Simulation summary

| Crystal | Symmetry | Method | Result |
|---|---|---|---|
| SrNiCr2O8 | R-3 | r2SCAN+U shifted to the HSE06 gap | refractive index at long wavelengths 2.21; electronic permittivity 4.89; refractive index at 589 nm 2.32; birefringence at long wavelengths 0.066; birefringence at 589 nm 0.080; Abbe number 15 |
| Nb1 S1 Se1 | R3m | r2SCAN+rVV10 shifted to the HSE06 gap | refractive index at long wavelengths 4.43; electronic permittivity 19.6; refractive index at 589 nm 3.00; birefringence at long wavelengths 1.836; birefringence at 589 nm 0.501; onset of direct absorption at 1 per μm 0.70 eV |
| cesium manganese tin oxide CsMnSn₃O₈ | P1 | r2SCAN+U shifted to the HSE06 gap | refractive index at long wavelengths 1.96; electronic permittivity 3.84; refractive index at 589 nm 2.01; birefringence at long wavelengths 0.121; birefringence at 589 nm 0.137; onset of direct absorption at 1 per μm 2.94 eV |
| As2 Li1 Nb1 O6 | C2 | r2SCAN shifted to the HSE06 gap | refractive index at long wavelengths 2.01; electronic permittivity 4.02; refractive index at 589 nm 2.06; birefringence at long wavelengths 0.208; birefringence at 589 nm 0.240; Abbe number 25 |
| Cl6 Mn1 Sb1 Tl1 | P312 | r2SCAN+U+rVV10 shifted to the HSE06 gap | refractive index at long wavelengths 2.00; electronic permittivity 3.99; refractive index at 589 nm 2.08; birefringence at long wavelengths 0.023; birefringence at 589 nm 0.026; Abbe number 16 |
| Mo1 Se4 Te2 W2 | P3m1 | r2SCAN+rVV10 shifted to the HSE06 gap | refractive index at long wavelengths 3.59; electronic permittivity 12.9; refractive index at 589 nm 4.07; birefringence at long wavelengths 0.798; birefringence at 589 nm 1.034; onset of direct absorption at 1 per μm 1.65 eV |
| Au1 Ca2 Cl1 O2 | R3̄m | r2SCAN shifted to the HSE06 gap with spin–orbit coupling | refractive index at long wavelengths 2.01; electronic permittivity 4.03; refractive index at 589 nm 2.09; birefringence at long wavelengths 0.057; birefringence at 589 nm 0.094; Abbe number 16 |
| Na2SrZn2O4 | C2/m | r2SCAN shifted to the HSE06 gap | refractive index at long wavelengths 1.77; electronic permittivity 3.15; refractive index at 589 nm 1.82; birefringence at long wavelengths 0.125; birefringence at 589 nm 0.133; Abbe number 22 |
| RbCr5O8 | C2/m | r2SCAN+U shifted to the HSE06 gap | refractive index at long wavelengths 2.09; electronic permittivity 4.37; refractive index at 589 nm 2.15; birefringence at long wavelengths 0.107; birefringence at 589 nm 0.119; Abbe number 28 |
| At1 Cl4 Cs5 | I4/m | r2SCAN+rVV10 shifted to the HSE06 gap | refractive index at long wavelengths 1.63; electronic permittivity 2.66; refractive index at 589 nm 1.66; birefringence at long wavelengths 0.002; birefringence at 589 nm 0.002; Abbe number 35 |
| phenakite-type BeP₂N₄ | - | r2SCAN shifted to the HSE06 gap | refractive index at long wavelengths 2.01; electronic permittivity 4.04; refractive index at 589 nm 2.04; birefringence at long wavelengths 0.014; birefringence at 589 nm 0.014; Abbe number 54 |
| F2 Hg3 S2 | I2₁3 | r2SCAN shifted to the HSE06 gap | refractive index at long wavelengths 2.31; electronic permittivity 5.33; refractive index at 589 nm 2.41; Abbe number 16; onset of direct absorption at 1 per μm 3.45 eV; theoretical onset above band gap 0.19 eV |
| Cl8 H2 Np1 | C2/m | r2SCAN+rVV10 shifted to the HSE06 gap | refractive index at long wavelengths 1.99; electronic permittivity 3.96; refractive index at 589 nm 2.20; birefringence at long wavelengths 0.047; birefringence at 589 nm 0.073; onset of direct absorption at 1 per μm 2.51 eV |
| N2 S3 Y4 | Pnnm | r2SCAN shifted to the HSE06 gap | refractive index at long wavelengths 2.45; electronic permittivity 5.99; refractive index at 589 nm 2.59; birefringence at long wavelengths 0.071; birefringence at 589 nm 0.098; onset of direct absorption at 1 per μm 2.61 eV |
| barium copper uranium selenide Ba₂Cu₄USe₆ | P2₁/c | r2SCAN shifted to the HSE06 gap | refractive index at long wavelengths 2.65; electronic permittivity 7.03; refractive index at 589 nm 3.05; birefringence at long wavelengths 0.213; birefringence at 589 nm 0.501; onset of direct absorption at 1 per μm 2.13 eV |
| rubidium gadolinium silver sulfide RbGd₂AgS₄ | Cmcm | r2SCAN+rVV10 shifted to the HSE06 gap | refractive index at long wavelengths 2.38; electronic permittivity 5.67; refractive index at 589 nm 2.54; birefringence at long wavelengths 0.086; birefringence at 589 nm 0.111; onset of direct absorption at 1 per μm 2.57 eV |